At the r²SCAN level, TaWMo in No. 107 shows an elastic shear modulus of 125 GPa, a Young's modulus of 324 GPa, a lateral contraction ratio ν of 0.30, a mass per unit volume of 15.6 g/cm^3, a bulk modulus of elasticity of 267 GPa and a universal anisotropy index (5G_V/G<sub>R</sub> + K<sub>V</sub>/K<sub>R</sub> − 6) of 0.09.

At the r²SCAN level, Ca3CuAl3Si2 in P-62m shows a formation energy of -0.45 eV per atom.